Computed values

CaHBr, ultrathin sheet; PBE0@PBE; computed minimum direct energy gap 6.249 eV
CaZrO2I2 (No. 99), P = 2 GPa; HSE06@PBE; computed minimum direct energy gap 3.487 eV
GeSiO4 (No. 65), +4.5% [010]/[100] shear strain; GGA-PBEsol; computed minimum direct energy gap 2.717 eV
CsRbSr2Cl6 (No. 38), biaxially strained by +1% in the (001) plane; BLYP; computed minimum direct energy gap 5.298 eV